Calculated properties

Compound  Case  Method  Remark  Transition level above valence band of bixbyite In2O3 (+2/+1) [eV]
O vacancy near the amorphous-Al2O3/bixbyite-In2O3(001) interface  0.0 Å from interface 1, on the bixbyite In2O3 side  r2SCAN  one site in one model; one charge is only metastable; the same calculation in HSE06 missed its lab check  1.76